β-Si₃N₄(0001) with surface densities of 6.0 nm⁻² for NH₂ and 6.0 nm⁻² for NH, band of the antisymmetric N-H stretch of hydrogen-bonded NH2 bonded to Si (one mode per cell) at the reacting site after the step N-H* + Hf(NEtMe)4 → N-Hf(NEtMe)3* + HNEtMe, lateral cell size 1.5 nm²; DFT-PBEsol (remark: the product may have lower forms); avg. bond length (stretching bonds) 1.023 angstrom